Computed values

trigonal Ba3SrTaNbO9 in P3m1 by GGA-PBE => energy of mixing from Ba3SrNb2O9 and Ba3SrTa2O9 in the P-3m1 structure -0.449 meV/atom